DFT results

Crystal  Case  Theory  Remark  ¹H isotropic hyperfine parameter a [MHz]  ¹H hyperfine coupling tensor principal component (smallest in magnitude) [MHz]  ¹H hyperfine interaction along the principal axis of second-strongest coupling [MHz]  Largest-magnitude principal value of the ¹H hyperfine tensor [MHz]
amorphous In-Ga-Zn oxide (In:Ga:Zn = 2:3:1)  H atom (neighbours Ga at 1.54 Å (which has 3 O); nearest O at 2.24 and 2.62 Å) at an O vacancy with one H 3.0 Å away (charge 0; as H on metal; the missing O was bonded to 2 Ga and 1 Zn; the metals nearest to the vacant site are Zn at 2.1 Å, In at 2.1 Å, In at 2.5 Å, Ga at 3.2 Å and Ga at 3.6 Å)  HSE06 on r2SCAN geometries  not checked against measurements; a learned potential made the glass; this form is never the stable one in HSE06  5.1  3.6  3.9  7.9
a-In–Ga–Zn–O with cation ratio In:Ga:Zn = 1:1:2  H atom (neighbours Ga at 1.51 Å (which has 3 O), Zn at 2.15 Å (4 O); nearest O at 2.14 and 2.47 Å) at an O vacancy with one H 3.4 Å away (charge 0; as H on metal; the missing O was bonded to 2 Ga and 1 Zn; the metals nearest to the vacant site are Ga at 1.3 Å, Ga at 2.0 Å, Zn at 2.6 Å, Zn at 3.1 Å and Zn at 3.4 Å)  LAK on r2SCAN geometries  not checked against measurements; a learned potential made the glass; this form is never the stable one in HSE06  4.0  2.5  3.2  6.3
a-In–Ga–Zn–O with cation ratio In:Ga:Zn = 1:3:2  H atom (neighbours Ga at 1.67 Å (which has 3 O), Zn at 1.75 Å (3 O); nearest O at 2.79 and 2.94 Å) at an O vacancy holding one H (charge 0; as H on metal; the missing O was bonded to 2 Ga and 1 Zn; nearest metals Ga at 2.0 Å, Zn at 2.0 Å, Ga at 2.1 Å, Ga at 3.4 Å and Zn at 3.9 Å)  LAK on r2SCAN geometries  not checked against measurements; a learned potential made the glass; this form is never the stable one in HSE06  59.2  53.2  54.8  69.7
glassy Ga2O3  H atom (neighbours Ga at 1.56 Å (which has 2 O); nearest O at 2.41 and 2.59 Å) at an O vacancy with one H 2.1 Å away (charge 0; as H on metal; the missing O was bonded to 3 Ga; the metals nearest to the vacant site are Ga at 1.1 Å, Ga at 1.8 Å, Ga at 3.0 Å, Ga at 3.5 Å and Ga at 3.7 Å)  HSE06 on r2SCAN geometries  not checked against measurements; a learned potential made the glass; this form is never the stable one in HSE06  299  296  300  302